lithium yttrium plutonium telluride (Li3Y2PuTe6) (C2/m, No. 12) by r²SCAN+rVV10 shifted to the HSE06 gap -> n(0) 2.68, electronic dielectric constant 7.20, index of refraction at 589 nm 3.01, Δn(λ → ∞) 0.142, 589 nm birefringence 0.251, photon energy at which the direct absorption coefficient reaches 1 μm⁻¹ 2.00 eV
palladium tin antimonide (Pd6SnSb) (P4/mmm, No. 123) by r2SCAN -> elastic constant C11 235 GPa, elastic constant C12 118 GPa, elastic constant C13 134 GPa, elastic constant C33 215 GPa, elastic constant C44 62.2 GPa, elastic constant C66 45.8 GPa